Calculated properties

Within HSE06 hybrid DFT, substitutional Li on the Sb site (Li<sub>Sb</sub>) in rhombohedral Sb<sub>2</sub>Te<sub>3</sub> is found to have a distance from the Li atom to its nearest neighbour, Te (charge -2) of 2.90 Å and a displacement of the Li atom from the lattice site (charge -2) of 0.04 Å.